Calculated properties

Formula; Symmetry; Method; εs
chalcopyrite BeCN2; I-42d; r2SCAN; 7.0